compound; symmetry; theory; result
HgIn2F2; I4/mmm; r2SCAN; cell volume per atom 21.3 A^3/atom
orthorhombic Mo3Rh5; Cmmm, #65; r2SCAN; ρλ product along the least favorable axis 10.1 ×10⁻¹⁶ Ω m²